When C diffusion in fcc Rh along the Σ3 (112) symmetric tilt grain boundary with tilt axis [1-10] is calculated with RPBE (remark: the same calculation in r2SCAN missed its lab check), the E_seg relative to the most stable bulk Rh site (negative = bound) is -0.33 eV.